First-principles data

crystal & space group & method & remark & result \\
\hline
Sc4In2O9 & P-3c1 & r²SCAN & without LO-TO splitting & highest zone-center phonon 676 cm-1 \\
KCu(CO3)F & Pmc21 & r²SCAN & - & formation energy -1.71 eV/atom \\